| compound | system | functional | remark | mean Hf-O bond length between it and the substrate before the kick [Å] | mean Hf-F bond length between it and the substrate before the kick [Å] | r(Hf–F) within the group, before the kick [Å] | total Bader charge of the group before recoil [e] | Bader partial charge on the recoil hafnium atom before it is kicked [e] | pre-recoil average Bader net charge of the fluorine atoms bonded to it [e] |
|---|---|---|---|---|---|---|---|---|---|
| rearranged form of amorphous HfO2 with F, then modified (O replaced by 2 F: 0.8 per nm²) | recoil ejection of HfF from the surface, kick along the outward normal to the group HfF as a whole, which has 2 Hf-O and 5 Hf-F bonds to the surface and whose Hf lies 1.77 Å below the highest atom, 1.19 nm² cell at 0 K | r2SCAN | a learned potential made the glass | 2.45 | 2.15 | 1.89 | 2.10 | 2.76 | -0.73 |